First-principles data

AgC2K (P4/mmm, no. 123) by PBEsol => volume per atom 23.1 Å³/atom
Bi4EuMg2Sr (Cmcm, no. 63) by HSE06 => net magnetization 0.88 μB per atom
As2La2Rh (P6_3/mmc, no. 194), (11-20) slab, thickness t = 8.5 Å by SOGGA (remark: doubtful: it includes the strain energy of another functional's geometry) => surface formation energy 1.23 J m⁻²
Hf2GaN (R3m) by PBEsol => DOS within ~0.4 eV of E_F 0.337 states/eV per atom